a single O adatom on Ag(111)
functional: RPBE
remark: not checked against measurements
ΔE_ads from the free atom (negative = exothermic): -3.030 eV